bare Cu(111) surface, surface Cu atom (bonded to 9 Cu, and to S of the adsorbate; level with the adsorbate-free surface's top heavy atom; one of 3 alike) beside adsorbed atomic S, θ = 1.14 nm⁻² by r2SCAN+rVV10 → smallest bond length d(Cu–Cu) 2.47 Å, max. Cu-Cu bond distance 2.66 Å, distance from surface Cu to the bonded S atom of the adsorbate 2.21 Å